Calculated properties

Compound & Case & Functional & Remark & Mean phonon relaxation rate due to defect scattering at 2 THz [ns⁻¹] & Mean phonon relaxation rate due to defect scattering at 3 THz [ns⁻¹] & Mean phonon relaxation rate due to defect scattering at 4 THz [ns⁻¹] & Mean phonon relaxation rate due to defect scattering at 6 THz [ns⁻¹] & Mean phonon relaxation rate due to defect scattering at 8 THz [ns⁻¹] & Mean phonon relaxation rate due to defect scattering at 12 THz [ns⁻¹] \\
\hline
4H-SiC & Al on the C site (AlC), 4H polytype, hexagonal (h) C site, charge +1, 2 unpaired electrons, no free-carrier scattering, 1e20 defects/cm³ & HSE06 (partly with r2SCAN force constants) + T-matrix and Boltzmann transport & the same calculation in r2SCAN missed its lab check on dopants that give free carriers; the defect's scattering is probably a little low; leaves out scattering by the defect's spin or reorientation; from a small supercell, whose images affect the defect strongly & 0.83 & 5.5 & 46 & 230 & 220 & 140 \\